First-principles data

Crystal  Symmetry  Case  Functional  Result  experimental value
CoPd  P4/mmm  +2% biaxial strain in the (001) plane  DFT (PBEsol)  DOS within ~0.2 eV of EF 1.378 states/eV per atom; average electron speed at the Fermi level 2.971 10⁵ m/s; spin polarisation in the vicinity of the Fermi level -80.00 %; largest local spin magnetic moment μ_spin 1.912 μ_B; E(ε) − E(0) 8.876 meV atom⁻¹; mean in-plane stress σ∥ (positive = tensile) 5.059 GPa  unstrained CoPd (phase not stated): ordered moment 2 μB (for Co, neutron diffraction)
SrPdGa3  Cmcm, No. 63  +3% [100] uniaxial strain  MS2  calculated Eg 0.00 eV  -